Calculated properties

yttrium zirconium oxide (YZr5O12) (space group No. 1) by r2SCAN meta-GGA → spin splitting between the valence band edges 0.07 eV, spin splitting between the conduction band edges 3.35 eV